DFT results

At the DFT-PBEsol level, Sr3Cr2O8 (space group #166) (remark: doubtful: differences from other cells or methods may come from unequal k-meshes, smearings or other settings) shows a largest atomic spin magnetic moment of 0.765 Bohr magnetons. At the r2SCAN+D3(BJ)-ATM level, ordered ZnSe0.125Te0.875 (space group #25) shows an average volume per atom of 27.4 Å3/atom. At the HISS level, a (110)-cut slab of TiV2Mo (approx. thickness 9 Å, Ta instead of the outermost Ti) shows a calculated E_gap of 0.00 eV. According to rVV10, ordered W0.5Mo0.5SSe (space group #10) has an electron band mass of 0.69 m₀. According to DFT-r2SCAN, TaSi2 (space group #151) has a near-Fermi-level density of states (DOS, window half-width ≈ 0.4 eV) of 0.284 states/eV per atom. According to PET-OMAD-S (machine-learned potential), a Nb2CSi(11-20) slab (space group #194) (4.8 Å thin film) has a γ_surf of 2.53 J m⁻². At the DFT (LDA) level, a (0001)-cut slab of Ag3Sn (approximately 7 Å thick) shows a WF of 4.80 eV. At the DFT-r2SCAN level, a (0001)-cut slab of RuIr2Co2 (film thickness ~10 Å, plane indexed on the ordered lattice, Rh replacing the outermost Ir atoms) (remark: doubtful) shows a WF of 5.08 eV. According to DFT-r2SCAN, an YbBr2(110) slab (space group #58) (9.3 Å thin film) (remark: doubtful: two programs disagree under PBEsol; 4f levels left out) has a valence band maximum below the vacuum level of 7.64 eV. According to rVV10, Sb3AsS6 (space group P21/m) has an average interlayer spacing of 11.21 Å. At the MACE-MPA-0 (machine-learned potential) level, ordered Cd0.25Hg0.75S0.25Te0.75 (space group #38) shows a ΔHf of -0.25 eV per atom. According to DFT-r2SCAN, a neutral Sn vacancy (site 2 of 3) in Sn3GeO8 (space group Cm) (36-atom cell, from the pure elements) has an E_f of 11.89 eV. According to PET-OMat-S (machine-learned potential), Sc3BiS6 (space group #11) has a bulk modulus B of 69 GPa. At the DFT-PBEsol level, a substitutional gallium impurity at the germanium site (GaGe) in GeSi2 (space group #194) (1/12 substitution) shows a substitution energy E_sub of 0.24 eV. At the TPSS level, Mg2NiS2O2 (space group #65) shows a near-Fermi-level density of states (DOS, window half-width ≈ 0.4 eV) of 0.294 states/eV per atom, a DOS spin polarization near EF of 28.51 % and a largest atomic spin magnetic moment of 0.657 Bohr magnetons. According to DFT-r2SCAN, a substitutional antimony impurity at the germanium site (SbGe) (site 3 of 3) in SnGe5Te6 (space group #6) (1/10 substitution) has a substitution energy E_sub of 0.57 eV. At the DFT-r2SCAN level, a substitutional cobalt impurity at the chromium site (CoCr) in CrGaAl2 (space group #139) (1/8 substitution) shows a near-Fermi-level density of states (DOS, window half-width ≈ 0.4 eV) of 0.269 states/eV per atom, a DOS spin polarization near EF of 5.09 %, a total magnetic moment per cell of 1.159 Bohr magnetons and a largest atomic spin magnetic moment of 2.946 Bohr magnetons. According to DFT-r2SCAN, a MgLaZnIn2(100) slab (space group #119) (4.5 Å thin film) has a calculated E_gap of 0.00 eV. At the PBEsol+DMFT level, FeSbSe (space group P21/c) shows a largest long-lived d-shell local moment in the paramagnetic state of 0.105 Bohr magnetons and a maximum instantaneous local moment of a d shell of 1.659 Bohr magnetons. According to DFT (LDA), a sheet of HfZrSSe3 (space group Cm) (2 layers) has a calculated E_gap of 0.48 eV. At the DFT-r2SCAN level, a substitutional carbon impurity at the nitrogen site (CN) (site 5 of 6) in HfZr4NbN6 (space group #156) (1/18 substitution) (remark: doubtful) shows a substitution energy E_sub of 0.94 eV. According to DFT-r2SCAN, a neutral gallium-on-indium antisite (GaIn) (site 1 of 2) in In2Ga4BP7 (space group #8) (simulation box of 28 atoms) has a mean outward displacement of first-shell atoms from the defect site of -0.131 Å and a maximum change in position of a host atom of 0.159 Å. According to SCAN+rVV10, a substitutional zirconium impurity at the cadmium site (ZrCd) in wurtzite CdS (1/18 substitution) (remark: doubtful: it includes the strain energy of another functional's geometry) has a substitution energy E_sub of -0.01 eV. According to DFT-HSE06, a (0001)-cut slab of Ta5Mo2 (approx. thickness: 13 Å, orientation: {111} (parent cubic basis)) has a near-Fermi-level density of states (DOS, window half-width ≈ 0.2 eV) of 0.933 states/eV per atom. According to MVS, AmI2 (space group #14) has a largest atomic spin magnetic moment of 6.848 Bohr magnetons. At the DFT-PBEsol level, RuPtP (space group #216) shows a wavenumber of the lowest-lying optical phonon at the Brillouin zone centre (negative if imaginary) of 216.4 cm-1. According to WC, a neutral Pt vacancy in Mg2PtPd (space group Cmmm) (32-atom cell) has a near-Fermi-level density of states (DOS, window half-width ≈ 0.4 eV) of 0.273 states/eV per atom. At the DFT-PBEsol level, ZrNbMn4 (space group #164) shows an elastic stiffness c13 of 166.8 GPa, an elastic stiffness c33 of 338.6 GPa, an elastic stiffness c44 of 56.14 GPa, a largest atomic spin magnetic moment of 0.430 Bohr magnetons, a Poisson's ratio from the Hill-averaged bulk and shear moduli of 0.381 and a vL (polycrystal) of 5.963 km s⁻¹. According to DFT-PBEsol, Ta substituting for Hf in Hf3Zr3RhSb2 (space group P31m) (1 in 9) has a near-Fermi-level density of states (DOS, window half-width ≈ 0.4 eV) of 0.717 states/eV per atom. At the optB88-vdW level, a substitutional tantalum impurity at the niobium site (TaNb) (next to 4 Ge, 4 Nb, 4 Ni and 1 Si) in ordered NbNiGe0.5Si0.5 (space group #99) (1/8 substitution) shows a substitution energy E_sub of 0.23 eV. At the DFT-r2SCAN level, a neutral tin-on-indium antisite (SnIn) (site 3 of 4) in In9Sn2Bi (space group #123) (simulation box of 24 atoms) shows a mean outward displacement of first-shell atoms from the defect site of -0.006 Å and a maximum change in position of a host atom of 0.031 Å. At the SOGGA level, La3Rh4Ga2 (space group C2/m) shows a near-Fermi-level density of states (DOS, window half-width ≈ 0.2 eV) of 0.627 states/eV per atom.